Calculated properties

Crystal	Symmetry	Case	Theory	Calculated bandgap [eV]
beta1-K2UF6	-	-	HSE06 hybrid DFT	3.49
Sr2YSbO6	P21/c	(010) surface, 8.8 Å film	DFT (PBEsol)	2.25
aragonite CaCO3	-	-	HSE06 hybrid DFT	6.27
MgPb3S2Se2	R3m	-	HSE06 hybrid DFT	0.67